Simulation summary

## Nb-Ag-Cu compound Nb2AgCu (space group P4mm, no. 99)
DFT-LDA results
density of states within about 0.2 eV of the Fermi energy: 0.885 states/eV per atom
mean Fermi velocity ⟨vF⟩: 3.467 10⁵ m/s